Simulation summary

Formula, Case, Method, Smallest Sn–O_carboxyl WBI, max WBI(Sn–O_carboxyl), Sn–OH (ligand alcohol) Wiberg bond order, WBI for the Sn–O_water bond
[Sn(C6H6O7)(H2O)] in water, "distorted seesaw, singlet, ligand bound by 1 alcohol OH and 2 carboxyl O, protonated at carboxyl O and coordinated alcohol O; ligand, in any protonation state: citrate", ωB97M-V/SMD//B3LYP-D4 with no outer waters, 0.42, 0.45, 0.26, 0.24